Computed values

| crystal | symmetry | theory | result |
|---|---|---|---|
| monoclinic Na₃Mn₂PuO₆ | C2/m | hybrid DFT (HSE06) | calculated minimum direct band gap 1.95 eV |
| monoclinic CsCoRuCl₆ | C2 | hybrid DFT (HSE06) | calculated minimum direct band gap 2.11 eV |
| hexagonal Ba₇H₁₂Br₂ | P6̄ | hybrid DFT (HSE06) | calculated minimum direct band gap 4.42 eV; calculated band gap in the presence of spin-orbit coupling 4.36 eV |
| orthorhombic MgMn₂O₄ | Imma | r²SCAN+U | calculated minimum direct band gap 1.04 eV |
| tetragonal Ca₂GeSiN₄ | I4̄ | GW (G0W0@r²SCAN) | calculated minimum direct band gap 5.40 eV; quasi-particle pole strength at the valence band top 0.78; Z_CBM 0.82; calculated band gap in the presence of spin-orbit coupling 5.40 eV; calculated Eg^dir (with SOC) 5.40 eV |
| RbKTl2Te2 | P-3m1 | hybrid DFT (HSE06) | calculated minimum direct band gap 2.06 eV; calculated band gap in the presence of spin-orbit coupling 1.36 eV; calculated Eg^dir (with SOC) 1.41 eV |
| orthorhombic C₅H₆Br₂N₂O₂ | Pnma | hybrid DFT (HSE06) | calculated minimum direct band gap 4.29 eV; calculated band gap in the presence of spin-orbit coupling 4.29 eV |
| CrSb3(PO4)6 | R3 | r²SCAN+U | calculated minimum direct band gap 2.83 eV; calculated band gap in the presence of spin-orbit coupling 2.79 eV |
| monoclinic CaAl₂F₈ | C2/c | hybrid DFT (HSE06) | calculated minimum direct band gap 9.90 eV; calculated band gap in the presence of spin-orbit coupling 9.78 eV |
| CoP4O11 | P21/c | hybrid DFT (HSE06) | calculated minimum direct band gap 5.01 eV |
| Li2TlSbCl6 | R-3 | hybrid DFT (HSE06) | calculated minimum direct band gap 3.55 eV; calculated band gap in the presence of spin-orbit coupling 3.23 eV; calculated Eg^dir (with SOC) 3.23 eV |
| triclinic Hg₂BrF₂ | P1̄ | r²SCAN+rVV10 | calculated minimum direct band gap 2.21 eV; calculated band gap in the presence of spin-orbit coupling 2.07 eV |
| orthorhombic Fr₄RbBr₅ | Immm | hybrid DFT (HSE06) | calculated minimum direct band gap 5.06 eV; calculated band gap in the presence of spin-orbit coupling 4.79 eV; calculated Eg^dir (with SOC) 4.88 eV |
| Na5YMo4O16 | I41/a | hybrid DFT (HSE06) | calculated minimum direct band gap 5.38 eV; calculated band gap in the presence of spin-orbit coupling 5.38 eV |
| monoclinic La₆FeCl₁₁ | C2/m | hybrid DFT (HSE06) | calculated minimum direct band gap 0.78 eV |
| Sn3GeSe4 | Pmn21 | hybrid DFT (HSE06) | calculated minimum direct band gap 0.48 eV; calculated band gap in the presence of spin-orbit coupling 0.31 eV; calculated Eg^dir (with SOC) 0.31 eV |
| RbK2CdF5 | Immm | hybrid DFT (HSE06) | calculated minimum direct band gap 6.48 eV; calculated band gap in the presence of spin-orbit coupling 6.21 eV |
| monoclinic Pb₂CrF₇ | P2₁/c | r²SCAN+U | calculated minimum direct band gap 3.61 eV; calculated band gap in the presence of spin-orbit coupling 3.41 eV |
| triclinic Zn₂CrTa₂O₈ | P1̄ | hybrid DFT (HSE06) | calculated minimum direct band gap 2.61 eV; calculated band gap in the presence of spin-orbit coupling 2.57 eV |
| rhombohedral Cs₂Mg(SeO₃)₂ | R3̄m | hybrid DFT (HSE06) | calculated minimum direct band gap 6.02 eV; calculated band gap in the presence of spin-orbit coupling 6.00 eV |
| cubic NaCaFeH₆ | F4̄3m | hybrid DFT (HSE06) | calculated minimum direct band gap 3.29 eV |
| monoclinic Mg₃Ta₂O₈ | C2/c | hybrid DFT (HSE06) | calculated minimum direct band gap 6.28 eV; calculated band gap in the presence of spin-orbit coupling 6.23 eV; calculated Eg^dir (with SOC) 6.23 eV |
| cubic ZrP₂O₇ | Pa3̄ | hybrid DFT (HSE06) | calculated minimum direct band gap 6.57 eV; calculated band gap in the presence of spin-orbit coupling 6.49 eV |
| GdTeCl | P4/nmm | hybrid DFT (HSE06) | calculated minimum direct band gap 1.13 eV; calculated band gap in the presence of spin-orbit coupling 0.87 eV |